Computed values

the orthorhombic LaInO<sub>3</sub>(100) surface was studied in band alignment (HSE06, as a correction to r²SCAN+rVV10) (remark: about 0.4 eV more on a face of like energy), where its electron injection barrier from CdTe at the most stable face (HSE06) equals 1.83 eV.
Within band alignment (HSE06, as a correction to r²SCAN+rVV10), the monoclinic SrSeO<sub>3</sub>(001) surface [P2<sub>1</sub>/m] (remark: about 0.4 eV less on a face of like energy) is found to have an electron injection barrier from CdTe at the most stable face (HSE06) of 2.70 eV.